Computed values

When ordered PbZr0.5Ti0.5O3 [P4/mmm, tetragonal] (starting from the P4/mmm structure) is calculated with DFT-LDA (remark: doubtful: it includes the strain energy of another functional's geometry), the formation energy is -2.66 eV/atom.